| Compound | Space group | Case | Functional | Remark | Result |
|---|---|---|---|---|---|
| gaseous MoCl4(PMe3)⁺ | - | cation of: tetrachloro(trimethylphosphine)molybdenum | ωB97M-V//ωB97X-D3(BJ) | - | spin multiplicity of the ground state 2 |
| gas-phase reaction HfCl4(OMe2) → HfCl4 + Me2O | - | - | ωB97M(2)//PBE0-D3(BJ) | not checked against measurements | bond-breaking enthalpy at 298 K 76.2 kJ/mol |
| single N adatom on one-layer MoS2 | - | - | r2SCAN+rVV10 | - | shortest distance to an S atom at the transition state of the lowest-barrier hop 1.72 angstrom; adatom height at the transition state of the easiest hop, relative to the clean surface's outermost atom 1.15 angstrom; net atomic charge from Bader analysis at the saddle of the easiest hop -0.80 e; magnitude of the adatom's Hirshfeld magnetic moment (spin only) at the easiest hop's transition state 0.24 μB |
| gaseous NiOF | - | name: fluorooxonickel | B2GP-PLYP-D3(BJ)//ωB97X-D3(BJ) | not checked against measurements | E(neutral) − E(anion) with both at the neutral equilibrium geometry 2.64 eV; electron affinity (adiabatic) 2.64 eV; vertical detachment energy of the anion 3.54 eV |
| CH2CCHCCH(ads) → CH2CCH(ads) + CHC(ads) on Mo(111) | - | - | harmonic transition-state theory on rev-vdW-DF2 | this method missed its lab check on barriers | log10 of the rate constant of the forward reaction in s⁻¹ at 200 °C 7.0; log10 of the rate constant of the forward reaction in s⁻¹ at 300 °C 8.2; log10 of the rate constant of the forward reaction in s⁻¹ at 400 °C 8.9; log10 of the reverse rate coefficient in s⁻¹ per surface site at 300 °C, for unit coverages of the reacting species -1.2; log10 γ at 300 °C, γ = reaction probability per gas-surface collision 0.0 |
| (010) 180° DW in polar Pca21-phase ZrO2 | - | same tetragonal pattern in both domains, half-unit-cell polar-layer offset, +3% strain along a and 0% along b, both perpendicular to the polarization | r2SCAN+rVV10 | - | d_mean(Zr) inside a domain 2.177 angstrom; average bond length of Zr at the domain wall 2.218 angstrom; mean bond length l_av of Zr at the top of the barrier to domain-wall motion 2.164 angstrom |
| 3C-silicon carbide | F-43m, #216 | V_Si–H_i pair, 3C polytype, charge -1, spin 1, about C3v symmetry, nucleus: Si with 4 C at 1.83 to 1.91 Å, 1.83 Å from the atom with the most spin, mean of 6 alike | HSE06 | - | N↑ − N↓ in the atom's Voronoi cell 0.009 electrons; net s-electron spin within the atom's projector augmented-wave sphere -0.002 electrons; local p-channel spin population (PAW-sphere projection) -0.005 electrons; N_d↑ − N_d↓ in the atom's PAW sphere 0.009 electrons |
| the reaction Rh(acac)(CO)2* + O* → Rh(CH3C(O)CHC(CH2)O)(CO)2* + OH* on Rh(211) | - | acac: acetylacetonate | RPBE//rev-vdW-DF2 | this method puts whole depositions too far uphill | ΔE of reaction with adsorbates at infinite separation -0.11 eV |
| a-SiC:H with 42 at.% H (modeled as Si40C44H60) | - | one Ne atom, at the minimum-energy site of one simulation cell, centre 2.41 Å from the closest atom of the guest-free glass, closest contact Ne···H = 2.45 Å | PBE0-D3(BJ) on r2SCAN+rVV10 geometries | not checked against measurements; the glass is a bond-switching model | binding energy of the dissolved species in the host (free gas as zero, negative if bound) -0.06 eV |
| SiOF⁻ + Br dissociation channel of electron attachment to an isolated SiOFBr molecule | - | - | PBE0-D3(BJ)//ωB97X-D3(BJ) | not checked against measurements | thermochemical threshold E_th(0 K) 0.83 eV |
| regular Al–O bond near the interface between amorphous InGaZn4O7 and amorphous Al2O3 on top of it | - | 1.3 Å into the amorphous Al2O3 from interface 2, total charge 0, reaction: Al-O + H2 → Al-H + H-O | r2SCAN+rVV10 | one path at one site in one model; not checked against measurements | E_IS relative to neutral site + H2(g) 0.37 eV; E_FS relative to neutral site + H2(g) 2.40 eV |
| OH/H-terminated GaN(10-10) (one OH per surface Ga, one H per surface N) | - | etch step *NH + HCl(g) → Cl (on 1 Ga) + *NH-H (HCl splitting its H-Cl bond), periodic slab with a lateral area of 0.99 nm² | RPBE//r2SCAN+rVV10 | not checked against measurements | ΔE_rxn from isolated reactants to product 1.69 eV |